Computed values

As2Ga3P in No. 119, (001) plane strained biaxially by +2.4% by WC → volume per atom 22.7 Å^3/atom
beta-dimagnesium silicate by optPBE-vdW (remark: doubtful: it includes the strain energy of another functional's geometry) → E_f -3.02 eV atom⁻¹; vs expt.: formation enthalpy = -2142 kJ/mol (β, 298 K)
Ca2H2Se in No. 139 by BEEF-vdW (remark: doubtful) → conduction-band effective mass 0.51 mₑ
Mg4SeTe3 in No. 160 by PET-OMat-S (machine-learned potential) (remark: without LO-TO splitting) → highest Γ-point phonon frequency 295 cm-1